Relaxed structures from a DFT study of the gas-phase protolysis HfI4 + H2O2 → Hf(OOH)I3 + HI

They can include metastable forms and fragments. Learned potentials proposed many of the starting structures.

A free molecule (1 H, 1 Hf, 3 I and 2 O atoms, singlet), relaxed in ωB97X-D3(BJ):
7
pbc="F F F"
Hf -0.561 0.146 -0.126
I -1.269 -0.977 -2.432
I -0.998 -1.392 2.018
I -1.983 2.366 0.192
O 1.255 0.966 -0.102
O 1.588 -0.45 -0.21
H 1.969 -0.659 0.661

The reactants' complex (2 H, 1 Hf, 4 I and 2 O atoms, singlet), relaxed in ωB97X-D3(BJ):
9
pbc="F F F"
Hf 0.726 0.23 0.803
I -0.798 -1.131 2.491
I -0.46 2.43 -0.213
I 2.392 1.446 2.47
I 2.575 -1.057 -0.672
O -1.892 -0.529 -1.165
H -1.885 0.451 -1.086
O -0.537 -0.839 -0.883
H -0.121 -1.001 -1.747
